Computed values

Crystal & Symmetry & Case & Method & Result \\
\hline
W5Ta & Cmmm & pressure: 6 GPa & r2SCAN & lattice parameter a 4.475 Å; b-axis lattice constant 9.510 Å; cell length c 4.475 Å; density 19.18 g/cm3; average nearest-neighbor distance 2.732 Å; min. W–1NN distance 2.721 Å \\
CuFeC5N6O & I4mm & +1.2% (001) biaxial strain & HSE06 & lattice parameter a 7.188 Å; cell length c 10.99 Å; density 1.635 g/cm3; average nearest-neighbor distance 1.242 Å; maximum first-shell N–neighbour separation r_max 1.152 Å; strain perpendicular to the (001) plane -0.342 % \\
CaMgSb & I4/mmm & - & r2SCAN & lattice parameter a 4.458 Å; cell length c 16.12 Å; density 3.858 g/cm3; average nearest-neighbor distance 3.123 Å \\
ZnCdMgO3 & P3m1 & - & r2SCAN & lattice parameter a 3.317 Å; cell length c 8.348 Å; density 5.220 g/cm3; average nearest-neighbor distance 1.997 Å; min. O–1NN distance 1.940 Å; maximum first-shell O–neighbour separation r_max 2.203 Å \\